Computed values

When Li2BaSiSTeSe2 in Cm is calculated with DFT-HSE06 (remark: doubtful: it includes the strain energy of another functional's geometry), the enthalpy of mixing ΔH_mix from the Cm end members Li₂BaSiSSe₃ and Li₂BaSiSTe₃ is 6.257 meV/atom.